Calculations on BaSrZrHfO6 (space group Pmmm) (on the lattice of BaSrZrTiO6) with DFT (LDA) yield a mean distance to the nearest neighbour of 2.170 Å and a mean distance from the Hf site to its 6 nearest neighbours of 2.004 Å.

With DFT-PBE, we obtain for trigonal Al2ZnCGe (space group P3m1) (16 GPa) (remark: doubtful) a mean distance to the nearest neighbour of 2.164 Å, a longest distance from Ge to its first shell of neighbours of 2.456 Å and a change in volume of -21.24 %.

With DFT-PBE, we obtain for hexagonal BiBaLi (space group P-62m) (+2% strain along [0001], no Poisson relaxation) a mean distance to the nearest neighbour of 3.361 Å, a shortest distance from Bi to its first shell of neighbours of 3.268 Å and a longest distance from Bi to its first shell of neighbours of 3.604 Å.

With DFT-r2SCAN, we obtain for NbP (space group I41md) (+1.6% uniaxial strain along [110], other dimensions held) a mean distance to the nearest neighbour of 2.542 Å, a shortest distance from Nb to its first shell of neighbours of 2.542 Å and a longest distance from Nb to its first shell of neighbours of 2.577 Å.

With DFT-PBEsol, we obtain for tetragonal HfBa2O4 (space group I4/mmm) (-3% strain along [001], no Poisson relaxation) a mean distance to the nearest neighbour of 2.203 Å, a shortest distance from O to its first shell of neighbours of 2.062 Å and a longest distance from O to its first shell of neighbours of 2.072 Å.

With rev-vdW-DF2, we obtain for trigonal Mo2WTaS8 (space group P3m1) (in the TaWMo2Se8 lattice) a mean distance to the nearest neighbour of 2.463 Å and a mean distance from the S site to its 3 nearest neighbours of 2.463 Å.

With DFT-PBEsol, we obtain for orthorhombic NbTaTiN3 (space group Pmm2) (+2% strain along [001], no Poisson relaxation) a mean distance to the nearest neighbour of 2.191 Å, a shortest distance from Ta to its first shell of neighbours of 2.188 Å and a longest distance from Ta to its first shell of neighbours of 2.205 Å.

Calculations on monoclinic ordered ScTa0.5Nb0.5Ru2Si2 (space group Pm) (shear strain of +2.25% between the [001] and [100] directions) with DFT-PBE yield a mean distance to the nearest neighbour of 2.534 Å, a shortest distance from Ta to its first shell of neighbours of 2.737 Å and a longest distance from Ta to its first shell of neighbours of 3.588 Å.

Calculations on cubic perovskite ZrBaO3 (under biaxial strain of +4.5% in the (001) plane, other dimensions fixed) with DFT-PBE yield a mean distance to the nearest neighbour of 2.345 Å, a shortest distance from Zr to its first shell of neighbours of 2.118 Å and a longest distance from Zr to its first shell of neighbours of 2.213 Å.

Calculations on monoclinic CuNi2Co (space group C2/m) (under biaxial strain of +2% in the (001) plane, other dimensions fixed) with DFT-PBEsol yield a mean distance to the nearest neighbour of 2.474 Å, a shortest distance from Ni to its first shell of neighbours of 2.459 Å and a longest distance from Ni to its first shell of neighbours of 2.527 Å.

Calculations on monoclinic CuAgNaF4 (space group Pc) (shear strain of +6.75% between the [010] and [001] directions) with DFT (LDA) yield a mean distance to the nearest neighbour of 1.992 Å, a shortest distance from F to its first shell of neighbours of 1.877 Å and a longest distance from F to its first shell of neighbours of 1.912 Å.

Calculations on rhombohedral ordered CdS0.2Te0.8 (space group R3m) (+1.6% strain along [11-20], no Poisson relaxation) with DFT-PBEsol yield a mean distance to the nearest neighbour of 2.733 Å, a shortest distance from Te to its first shell of neighbours of 2.796 Å and a longest distance from Te to its first shell of neighbours of 2.823 Å.

With DFT-PBEsol, we obtain for tetragonal PbNbBa2O6 (space group P4/mmm) (in the Sr2NbPbO6 lattice) a mean distance to the nearest neighbour of 2.205 Å and a mean distance from the Ba site to its 12 nearest neighbours of 2.959 Å.

Calculations on tetragonal SnZrSr2O6 (space group I4/m) (in the Sr2ZrPbO6 lattice) with DFT-PBEsol yield a mean distance to the nearest neighbour of 2.204 Å and a mean distance from the Sn site to its 6 nearest neighbours of 2.091 Å.

With DFT-PBEsol, we obtain for orthorhombic SnTiPb2O6 (space group Pmm2) (in the Pb2ZrSnO6 lattice) a mean distance to the nearest neighbour of 2.065 Å and a mean distance from the Ti site to its 6 nearest neighbours of 2.043 Å.

Calculations on orthorhombic TiVTa2Si4 (space group Pmm2) (shear strain of +6.75% between the [010] and [001] directions) with DFT-r2SCAN yield a mean distance to the nearest neighbour of 2.539 Å, a shortest distance from V to its first shell of neighbours of 2.485 Å and a longest distance from V to its first shell of neighbours of 3.061 Å.

Calculations on orthorhombic CdPb3SeTe3 (space group Pmmm) (-3.6% strain along [010], no Poisson relaxation) with DFT-PBEsol yield a mean distance to the nearest neighbour of 3.027 Å, a shortest distance from Pb to its first shell of neighbours of 3.039 Å and a longest distance from Pb to its first shell of neighbours of 3.222 Å.

With DFT-PBEsol, we obtain for trigonal PbNi3PtSi (space group P3m1) (in the PtNi3GeSi lattice) a mean distance to the nearest neighbour of 2.360 Å and a mean distance from the Pb site to its first shell of neighbours of 2.637 Å.

Calculations on rhombohedral ordered CoGe0.25Si0.75 (space group R3) (under biaxial strain of -3% in the (10-10) plane, other dimensions fixed) with DFT-PBEsol yield a mean distance to the nearest neighbour of 2.268 Å, a shortest distance from Ge to its first shell of neighbours of 2.289 Å and a longest distance from Ge to its first shell of neighbours of 2.731 Å.

With DFT-PBE, we obtain for rock-salt TiN (space group Fm-3m) (+2% uniaxial strain along [001], other dimensions held) a mean distance to the nearest neighbour of 2.124 Å, a shortest distance from N to its first shell of neighbours of 2.124 Å and a longest distance from N to its first shell of neighbours of 2.166 Å.

Calculations on a 2D sheet of ordered Hg0.5Zn0.5Cl2 (in the HgZnBr4 lattice) with DFT-PBEsol yield a mean distance to the nearest neighbour of 2.523 Å, a height between the outermost atoms of 2.660 Å and a mean distance from the Cl site to its 3 nearest neighbours of 2.606 Å.

With DFT-PBEsol, we obtain for W3Mn (space group Pm-3n) (on the lattice of W3Re) a mean distance to the nearest neighbour of 2.570 Å and a mean distance from the Mn site to its 12 nearest neighbours of 2.791 Å.

With DFT-PBEsol, we obtain for rhombohedral RuBiO3 (space group R3c) (under biaxial strain of +3% in the (0001) plane, other dimensions fixed) a mean distance to the nearest neighbour of 2.146 Å, a shortest distance from Bi to its first shell of neighbours of 2.429 Å and a longest distance from Bi to its first shell of neighbours of 2.442 Å.

With DFT-PBE, we obtain for rhombohedral ZnGaInO4 (space group R3m) (+2.4% strain along [11-20], no Poisson relaxation) a mean distance to the nearest neighbour of 2.022 Å, a shortest distance from In to its first shell of neighbours of 2.220 Å and a longest distance from In to its first shell of neighbours of 2.248 Å.

With PBE+D3(BJ), we obtain for trigonal MoTaS2Se2 (space group P3m1) (shear strain of +2.25% between the [1-100] and [11-20] directions) a mean distance to the nearest neighbour of 2.468 Å, a shortest distance from Se to its first shell of neighbours of 2.531 Å and a longest distance from Se to its first shell of neighbours of 2.589 Å.

Calculations on monoclinic MnHgSSe (space group Cm) (under biaxial strain of +4.5% in the (001) plane, other dimensions fixed) with DFT-PBEsol yield a mean distance to the nearest neighbour of 2.483 Å, a shortest distance from Mn to its first shell of neighbours of 2.383 Å and a longest distance from Mn to its first shell of neighbours of 2.593 Å.

Calculations on rhombohedral Ti6ZrN7 (space group R-3m) (+1.5% strain along [1-100], no Poisson relaxation) with DFT-PBE yield a mean distance to the nearest neighbour of 2.145 Å, a shortest distance from Zr to its first shell of neighbours of 2.258 Å and a longest distance from Zr to its first shell of neighbours of 2.268 Å.

With DFT-r2SCAN, we obtain for rhombohedral ordered In0.5Al1.5O3 (space group R-3) (in the GaAl3O6 lattice) a mean distance to the nearest neighbour of 1.835 Å and a mean distance from the In site to its 6 nearest neighbours of 2.101 Å.

With DFT-PBEsol, we obtain for orthorhombic In4Sb3Bi (space group Pmm2) (shear strain of +4.5% between the [010] and [001] directions) a mean distance to the nearest neighbour of 2.825 Å, a shortest distance from Sb to its first shell of neighbours of 2.807 Å and a longest distance from Sb to its first shell of neighbours of 2.853 Å.

Calculations on a 2D sheet of P (+0.8% in-plane biaxial strain) with DFT-PBE yield a mean distance to the nearest neighbour of 2.229 Å, a height between the outermost atoms of 2.095 Å, a shortest distance from P to its first shell of neighbours of 2.229 Å and a longest distance from P to its first shell of neighbours of 2.260 Å.

With DFT-PBEsol, we obtain for Sr2ZrRuO6 (space group I4/m) (+2% biaxial strain in the (001) plane, other dimensions held) a mean distance to the nearest neighbour of 2.133 Å, a shortest distance from O to its first shell of neighbours of 1.974 Å and a longest distance from O to its first shell of neighbours of 2.097 Å.

Calculations on orthorhombic GeMoO5 (space group Pmn21) (+3% strain along [010], no Poisson relaxation) with DFT-PBEsol yield a mean distance to the nearest neighbour of 1.842 Å, a shortest distance from Ge to its first shell of neighbours of 1.879 Å and a longest distance from Ge to its first shell of neighbours of 2.177 Å.